First-principles data

- gaseous Al(NCO)2⁻, singlet, anion of: bis(isocyanato)aluminium: ωB97X-D3(BJ) Hirshfeld charge on the Al atom 0.04 e, Hirshfeld charge on each isocyanato ligand -0.52 e